Simulation summary

| crystal | symmetry | case | functional | remark | result | measured |
|---|---|---|---|---|---|---|
| L12 FePd3 | - | at 2.5 GPa | MS-PBEl | - | average DOS within approximately ±0.2 eV of the Fermi level 0.702 states/eV per atom; avg. Fermi velocity v_F 3.740 10⁵ m/s; spin polarisation near the Fermi level -42.71 %; highest spin moment of any atom 3.434 Bohr magnetons | FePd3 (Cu3Au type, Pm-3m) at ambient pressure: ordered moment 3.1 μB (for Fe, atomically ordered, neutron diffraction) |
| NbWC | P3m1 | - | HSE06 | - | theoretical E_gap 0.00 eV | - |
| CuAu-I Ga0.5Al0.5As | - | -0.75% biaxial strain in the (100) plane | r²SCAN | - | c lattice constant 5.622 Å; density 4.535 g/cm³; nearest-neighbor distance averaged over all atoms 2.443 Å; shortest As–neighbor distance in the first coordination shell 2.440 Å; distance from arsenic to the furthest atom in its first coordination sphere 2.455 Å; lattice strain Δd/d_0 of the (100) planes 0.439 % | - |
| LaBr2I | R-3m | - | LDA | - | direction-averaged hole mass m_h (harmonic mean) 1.019 m_0 | - |
| BaZnCu2P2 | P-3m1 | - | r2SCAN+SOC | - | V/N 18.0 Å³/atom | - |
| Cu2CdSiS2Te2 | C2 | - | BEEF-vdW | - | V/N 24.4 Å³/atom | - |
| Na3LiCu4S4 | C2/m | - | PBEsol | - | longitudinal wave velocity of the polycrystalline aggregate 4.817 km/s; isotropic aggregate V_S 2.601 km/s; Debye temperature (elastic) 337.3 K | - |
| CsLiZnSe2 | I-4m2 | - | HLE16 | - | direction-averaged hole mass m_h (harmonic mean) 1.086 m_0 | - |
| YScBi2O8 | P2 | - | LDA | doubtful: it includes the strain energy of another functional's geometry | enthalpy of formation -2.35 eV atom⁻¹ | - |
| Sn2Zn4SeTe5 | P3m1 | - | PBEsol | - | C44 25.17 GPa; Poisson's ratio (Hill) 0.331; longitudinal wave velocity of the polycrystalline aggregate 3.551 km/s; isotropic aggregate V_S 1.783 km/s; Debye temperature (elastic) 205.0 K | - |
| Pb5SnTe6 | C2/m | +0.75% biaxial strain in the (100) plane | HSE06 | - | unit cell dimension a 7.906 Å; lattice constant b 13.87 Å; c lattice constant 8.011 Å; density 7.714 g/cm³; nearest-neighbor distance averaged over all atoms 3.229 Å; shortest Te–neighbor distance in the first coordination shell 3.208 Å | - |
| NiCu3Ag2 | P-3m1 | - | r2SCAN+rVV10 | - | average DOS within approximately ±0.2 eV of the Fermi level 0.442 states/eV per atom | - |
| AlNiP | P6_3/mmc | - | PBEsol | without LO-TO splitting | maximum zone-center phonon frequency (no LO-TO splitting) 432 1/cm | - |
| LaYOs2Ge2Si4 | Amm2 | - | SevenNet-l3i5 (machine-learned potential) | - | lowest Γ-point phonon frequency excluding acoustic modes (imaginary reported as negative) 48.24 1/cm | - |
| Rb2LiAlF6 | Fm-3m | - | PBEsol | without LO-TO splitting | maximum zone-center phonon frequency (no LO-TO splitting) 533 1/cm | - |
| RbZnSbI6 | P312 | - | SCAN | - | m_e* 1.40 m_0 | - |
| Sr4BiMoH4 | Cmmm | - | PBEsol+DMFT | - | max. long-lived d moment (PM state) 4.419 Bohr magnetons; maximum short-time (τ = 0) d-shell moment 4.477 Bohr magnetons | - |
| Ba3La4O9 | R32 | - | r²SCAN | - | lowest Γ-point phonon frequency excluding acoustic modes (imaginary reported as negative) -31.53 1/cm; average high-frequency dielectric constant 3.971; isotropically averaged refractive index n(λ → ∞) 1.993; birefringence (n_e − n_o) -0.014 | - |
| MgGa2SnN4 | I-42m | - | PBEsol | - | enthalpy of formation -0.47 eV atom⁻¹ | - |
| RhCu2Al4 | R-3m | - | SevenNet-l3i5 (machine-learned potential) | - | V/N 14.6 Å³/atom | - |
| TiRh2Al3 | P4/mmm | - | PET-OMat-S (machine-learned potential) | - | Voigt–Reuss–Hill shear modulus 83.99 GPa; polycrystalline Young's modulus (Hill) 211.6 GPa; C11 261.7 GPa; C12 81.62 GPa; C13 108.5 GPa; C33 203.6 GPa | - |
| MnCrAl | P4/nmm | - | LDA | - | average DOS within approximately ±0.2 eV of the Fermi level 0.813 states/eV per atom | - |
| Ag2CuAl | Pmmm | - | TM | - | enthalpy of formation 0.01 eV atom⁻¹ | - |
| HfPtS3Te | P3m1 | - | HSE06+D3(BJ) | - | lowest Γ-point phonon frequency excluding acoustic modes (imaginary reported as negative) 31.07 1/cm | - |